post-reaction complex of the ligand exchange In(CH3)3 + TiCl4 → In(CH3)2Cl + Ti(CH3)Cl3 in the gas phase, spin multiplicity 1
functional: ωB97X-D3(BJ)
entropy at 298 K and 1 bar relative to the separated reactants: -164.5 J/(mol K)
In-Cl distance (additional bond between the two reactants): 2.58 Å
In-Cl Mayer bond order (additional bond between the two reactants): 0.41
total Hirshfeld charge on the first reactant's atoms: 0.22 e